First-principles data

U$_{3}$Si$_{2}$Ge$_{2}$ (I4/mmm) by DFT-PBEsol → density of states within about 0.2 eV of the Fermi level 1.605 states/eV per atom
LaLiIn$_{5}$ (P4/mmm) by BEEF-vdW → density of states within about 0.2 eV of the Fermi level 0.472 states/eV per atom